NaAlP₂S₆ (Fdd2, No. 43); r²SCAN; formation energy: -0.78 eV/atom
Th₂GeAs (P4/mmm, No. 123); r²SCAN; volumetric mass density: 9.15 g/cm³; formation energy with respect to competing phases: -5 meV atom⁻¹; cohesive energy: 5.94 eV/atom; total DOS at the Fermi energy: 0.43 per eV per atom
BaZnO₂ (barium zinc oxide) (P3₁21, No. 152); r²SCAN; elastic shear modulus: 36.4 GPa; Young's modulus (Y): 96.5 GPa
Tl₄InBrCl₄ (R-3m, No. 166); r²SCAN; optical dielectric constant: 5.49
ordered K₀.₅Na₀.₅H (R-3m, No. 166); HSE; computed direct band gap: 4.76 eV
CsIr2As2 (I4/mmm); r²SCAN; phonon-limited resistivity along the most conductive direction at room temperature: 20.65 μΩ cm; maximum-to-minimum directional resistivity ratio: 5.79; ρph(77 K) from Ziman's formula with r2SCAN: 5.10 μΩ cm; r2SCAN relative temperature coefficient of the electron-phonon resistivity, d(ln ρ)/dT, at room temperature: 0.36 % per K; Drude momentum relaxation time at room temperature calculated with r²SCAN: 15.7 fs; r2SCAN plasma frequency: 3.31 eV
Ti-Cr compound TiCr₂ (Fd-3m, No. 227); r²SCAN; Fermi velocity vF: 4.53 10⁵ m/s
Al₂SnO₅ (aluminum tin oxide) (Cmcm, No. 63); r²SCAN; magnetic moment per atom: 0.00 Bohr magnetons per atom
K₂BaCdAs₂ (potassium barium cadmium arsenide) (Pmc2₁, No. 26); r²SCAN; formation energy: -0.81 eV/atom
TiSnTe (titanium tin telluride) (P4/nmm, No. 129); r2SCAN+rVV10; volumetric mass density: 7.31 g/cm³; cohesive energy: 4.08 eV/atom; total DOS at the Fermi energy: 0.344 per eV per atom
NaLiPb2Te3 (R3m); r2SCAN, of the electrons alone, at long wavelengths; refractive index: 3.192; Δn: 0.611
NbMoS₃ (niobium molybdenum sulfide) (P2₁/m, No. 11); r²SCAN; cohesive energy: 5.24 eV/atom; total DOS at the Fermi energy: 0.283 per eV per atom
Cs₂CdZrSe₄ (cesium cadmium zirconium selenide) (Fddd, No. 70); r²SCAN; volumetric mass density: 3.00 g/cm³; formation energy with respect to competing phases: 113 meV atom⁻¹; cohesive energy: 3.59 eV/atom
Ac₂MgSi₃O₁₀ (P-1, No. 2); r²SCAN; optical dielectric constant: 3.34; lowest zone-center optical phonon frequency: 61 cm^-1; highest zone-centre phonon wavenumber with the longitudinal-optical (LO) correction: 1046 cm^-1; mean polar phonon frequency: 129 cm^-1
K6CdTe4 (P63mc); r2SCAN, of the electrons alone, at long wavelengths; Δn: 0.040; refractive index: 1.986
Li-Au-In-Sn compound Li₄Au₂InSn (I-42d, No. 122); r2SCAN, for the best-conducting or the mean polarisation; lowest plasmon energy ħω_p (highest-conductivity or averaged polarization): 2.70 eV
Pa₂CS₃ (Ibam, No. 72); r2SCAN+rVV10; volumetric mass density: 8.01 g/cm³; formation energy with respect to competing phases: 91 meV atom⁻¹; cohesive energy: 6.62 eV/atom
Re₂B (rhenium boride) (P-3m1, No. 164); r2SCANh; magnetic moment per atom: 0.00 Bohr magnetons per atom
Ca₃ScO₃N (P4/mmm, No. 123); r²SCAN; formation energy: -2.87 eV/atom
ordered Hg₀.₅Cd₀.₅S (C2/c, No. 15); r2SCAN+rVV10; volumetric mass density: 6.76 g/cm³; cohesive energy: 2.55 eV/atom
ZrGeTe4 (Cmc21); r2SCAN+D4; minimum splitting between the top two valence bands near the VBM: 0.14 eV; smallest principal effective mass of holes: 0.32 m₀; mh* along the heaviest direction: 0.86 m₀; vertical energy spacing from the valence band edge to the next band below: 0.24 eV; in-plane electron effective mass anisotropy ratio (max/min): 1.4; smallest principal electron effective mass in the layer plane: 0.34 m₀
Sc-Tc-Ag compound Sc₂TcAg (Fm-3m, No. 225); r²SCAN; formation energy: -0.23 eV/atom
La₂GeI₂ (P-3m1, No. 164); Boltzmann equation in r2SCAN+D4; r2SCAN BTE lattice thermal conductivity at room temperature, averaged over x, y and z: 3.37 W/m-K
BaPb₂As₂ (barium lead arsenide) (P-3m1, No. 164); HSE; computed direct band gap: 0.22 eV